{"formula": "tetragonal MgAu6Ga", "sg": "P4/mmm, tetragonal", "xc": "r2SCAN", "average Bader charge of Mg [e]": 1.65, "average Bader charge of Au [e]": -0.39, "average Bader charge of Ga [e]": 0.67}